First-principles data

formula & symmetry & method & magnetic moment [μB/atom] \\
\hline
GaAl(BO$_{3}$)$_{2}$ & R-3 & r²SCAN & 0.0 \\